Computed values

Compound & Space group & Theory & Electron effective mass m* [m₀] \\
\hline
Cs₂Al₂Se₃S & Pm & r²SCAN & 0.35 \\
MgSn₅O₆ & P4mm & r²SCAN & 0.37 \\